Simulation summary

According to TASK, oxygen at an interstitial site near the junction of monoclinic-phase HfO2(001) and amorphous SiO2 (amorphous SiO2 layer, 5.4 Å away from interface 2, bonded to 2 silicon atom(s) when the charge is 0 and 2 when it is -2) (remark: one site in one model; the defect moves or rebonds away from this site; not converged with the cell's size; the same calculation in HSE06 missed its lab check) has a defect level (0/-2) measured from the valence band edge of monoclinic HfO2 of 1.27 eV.